Computed values

transition-state theory on HSE06-D3(BJ)//r2SCAN+rVV10 run on amorphous SiO2 with 4.1 OH per nm², reaction O-H* + CoCp2 → O-Co(C5H5)* + CpH (CoCp2 = bis(cyclopentadienyl)cobalt) at a full inhibitor layer of acetic acid (bound by AcOH + OH* → C2H3O2* + H2O; 3.4 per nm²), less one molecule per cell,, 1.45 nm² cell, gas at 10 Pa (remark: not checked against measurements; its electronic state is in doubt; one patch of a glass that a learned potential made; the slab has a lower form; with estimated vibrations) finished: lg(r_net / s⁻¹) per site, competing pathways excluded, T = 150 °C = -12.0, lg(r_net / s⁻¹) per site, competing pathways excluded, T = 250 °C = -9.9, lg(r_net / s⁻¹) per site, competing pathways excluded, T = 350 °C = -8.4